Calculated properties

We ran HSE06 on r2SCAN geometries on an O atom (bonded to 2 Ga and 1 Zn; 3.69 Å from the defect) at interstitial H (charge +1; as a hydroxyl; nearest metals Ga at 2.5 Å, Zn at 2.6 Å, Ga at 2.7 Å, In at 2.7 Å and In at 2.8 Å) in non-crystalline In–Ga–Zn oxide with [In]:[Ga]:[Zn] = 1:1:2 (remark: such values missed their lab check; a learned potential made the glass; includes a lasting rearrangement of the glass) and found that its oxygen-17 quadrupolar coupling C_Q is 4.66 MHz.
When the band of the O-H stretch of weakly hydrogen-bonded OH bonded to Ga (one mode per cell) at the reacting site before the step O-H* + SiMe3(NMe2) → O-SiMe3* + HNMe2 on amorphous InGaZnO$_{4}$ surface with 6.9 OH groups per nm² (1.2 nm² cell) is calculated with DFT-PBEsol (remark: one small patch, and a learned potential made the glass), the mean internuclear distance r of the bonds taking part in the stretch is 0.985 angstrom.
When 2H-MoS2 (P63/mmc) with F on 1% of the S sites (3.7×10²⁰ cm⁻³) (bulk layered crystal, periodic array of neutral dopants, at the undoped r2SCAN+rVV10 lattice, site symmetry m, no spin-orbit coupling) is calculated with TASK on r2SCAN+rVV10 geometries (remark: not checked against measurements; another form is close in energy, and other methods may prefer it), the calculated doped-supercell band gap (filled to empty bands, sampled k-points) is 0.730 eV.
When an O atom (neighbours Zn at 2.09 Å (which has 3 O), In at 2.11 Å (5 O), In at 2.11 Å (5 O), In at 2.33 Å (6 O); 2.56 Å from the defect) at interstitial H (charge -1; as H on metal; nearest metals Zn at 1.6 Å, In at 1.9 Å, In at 2.8 Å, Ga at 3.1 Å and In at 3.4 Å) in amorphous In-Ga-Zn oxide (In:Ga:Zn = 3:2:1) is calculated with LAK ΔSCF on r2SCAN geometries (remark: not checked against measurements; a learned potential made the glass; usually not the lowest form at this charge; includes a lasting rearrangement of the glass; without the cell's charged background, about 0.2 eV higher per unit of positive charge), the O 1s XPS binding energy shift vs. the mean over O atoms in the defect-free film is 0.10 eV.
When Sc on Hf's site next to W on Hf's site in HfZrO4 in Pc (polar orthorhombic phase, Hf and Zr in alternate (001) planes, charge 0, spin 1/2, about C1 symmetry, nucleus: Hf with 7 O at 2.03 to 2.26 Å, 3.8 Å from the atom with the most spin) is calculated with PBEsol on HSE06 geometries (remark: hardly checked against measurements for such a metal; the isotropic part lacks core polarization), the ¹⁷⁷Hf Fermi contact hyperfine interaction is 3.49 MHz and the dipolar ¹⁷⁷Hf hyperfine coupling constant T (A∥ = a$_{iso}$ + 2T) is 0.37 MHz.
When a C atom (in CH3; bonded to 3 H, and to Si of the surface) of reacted AlMe2(OiPr) (split into C4H10AlO (on Ge and Si) and CH3 (on Si)) on pristine Si$_{0.5}$Ge$_{0.5}$(100) with buckled dimers in a p(2×2) arrangement (coverage 0.82 per nm²) is calculated with HSE06 ΔSCF on r2SCAN+rVV10 geometries (remark: not checked against measurements; one random arrangement of the alloy; other products may be lower), the shift in C 1s binding energy from that of C bonded to 3 H and Al in dimethylaluminum isopropoxide (DMAI) vapor is -0.70 eV.
We ran r2SCAN+rVV10 on the reaction Mg-O + NH3 → Mg-NH2 + H-O of one molecule with one Mg-O bond in amorphous-phase CaMgSi$_{2}$O$_{6}$ (at one 2.1 Å bond picked for a low transition state, with the attacked Mg bonded to 5 O, and the leaving O to 1 Si, 2 Mg and 1 Ca at angles of 94°, 96° and 163° to the bond, at the transition state) (remark: a learned potential made the glass; other bonds change too) and found that its imaginary frequency ω$_{i}$ of the unstable mode in an otherwise rigid glass is 98 1/cm, its Mg···O separation of the attacked centre and the leaving atom is 2.99 angstrom, its interatomic distance from the attacked Mg center to the N of the reacting molecule is 2.09 angstrom, its N(molecule)–H(transferred) distance is 1.55 angstrom and its interatomic distance between the departing O and the migrating H is 1.09 angstrom.
When the solution-phase reaction NH$_{2}$OH + SiH$_{2}$(OH)(GeH$_{3}$) → SiH$_{2}$(OH)(ONH$_{2}$) + GeH$_{4}$ (solvent: water) (undissociated molecules at 1 mol/L in pure water, no explicit solvent) is calculated with DLPNO-CCSD(T)/CBS//B3LYP-D4 plus ωB97M-V/SMD solvation (remark: checked against only a few measurements), the reaction Gibbs energy Δ$_{r}$G at 25 °C is -88.3 kJ/mol.
When the transition state of the gas-phase abstraction Hf(N(CH3)2)3Cp + H → Hf(CH3NCH2)(N(CH3)2)2Cp + H2 (doublet path) is calculated with ωB97X-D3(BJ), the absolute frequency of the imaginary mode is 792 1/cm, the q$_{Hirshfeld}$ (first reactant fragment) is 0.08 e and the total spin population on the atoms of the first reactant is 0.43.
When a Ga atom (bonded to 4 O; 3.24 Å from the defect) at an O vacancy (charge +2; the missing O was bonded to 1 Ga and 3 Zn; nearest metals Ga at 2.1 Å, Zn at 2.7 Å, Zn at 2.8 Å, Zn at 2.9 Å and Ga at 3.2 Å) in amorphous gallium zinc oxide with an atomic Ga:Zn ratio of 1:1 is calculated with DFT (r2SCAN) (remark: such values missed their lab check; a learned potential made the glass; includes a lasting rearrangement of the glass), the C_Q (e²qQ/h) of ⁷¹Ga is -8.1 MHz and the η (EFG) is 0.87.
When a Fe–Ca defect pair (Fe$_\text{Ga}$–Ca$_\text{Ga}$) in β-Ga$_{2}$O$_{3}$ (charge +1, spin 3/2, on the Ga site with 6 O at a mean 2.00 Å and the Ga site with 6 O at a mean 2.00 Å, about C1 symmetry, nucleus: O with 1 Fe at 1.83 Å and 2 Ga at 1.90 to 2.02 Å, 1.83 Å from the atom with the most spin) is calculated with r2SCAN on HSE06 geometries (remark: the ground state is unsure; in a test radical the isotropic part was over 25% off the all-electron value), the isotropic ¹⁷O hyperfine constant A$_{iso}$ is -7.89 MHz and the ¹⁷O anisotropic hfi parameter (A∥ − a)/2 is 5.50 MHz.
We ran r2SCAN+rVV10 on the band of the scissor of CH2 bonded to C and Ru (mixed with the C-C stretch of CH2 bonded to C and Ru; 2 modes per cell) at the reacting site after the step Ru(dmbd)(CO)3 → Ru(dmbd)(CO)2* + CO* (dmbd = 2,3-dimethylbutadiene) on pristine Mo(110) (1.1 nm² cell) (remark: the product may have lower forms) and found that its weight of the assigned motion in the band is 68 %.